*CH3CH(CH3)OH → *CH3CH(CH3)O + *H on Mo(110) predosed with bromine to 5.3 atoms nm⁻², surface cell area 1.12 nm² | harmonic transition-state theory on optB88-vdW//rev-vdW-DF2 (remark: the same calculation in rev-vdW-DF2 missed its lab check on clean surfaces' barriers; the layer rearranges into a higher form than its reference, and a lower one may exist; may be too fast, as any rise to the separated fragments isn't counted) | decadic logarithm of the forward rate coefficient in s⁻¹ at 200 °C 9.6 | decadic logarithm of the forward rate coefficient in s⁻¹ at 300 °C 10.3 | decadic logarithm of the forward rate coefficient in s⁻¹ at 400 °C 10.8
W(c-CCHCHCHCHCH)(C6H6)* → W(C6H6)* + c-CCHCHCHCHCH* on W(110) | harmonic transition-state theory on rev-vdW-DF2 (remark: this method missed its lab check on barriers; an adsorbate's ring lies on the surface, and has nearly left its metal) | decadic logarithm of the forward rate coefficient in s⁻¹ at 200 °C 2.4 | decadic logarithm of the forward rate coefficient in s⁻¹ at 300 °C 4.4 | decadic logarithm of the forward rate coefficient in s⁻¹ at 400 °C 5.8 | log10 of the reverse reaction rate per site in s⁻¹ at unit coverages and 300 °C 6.3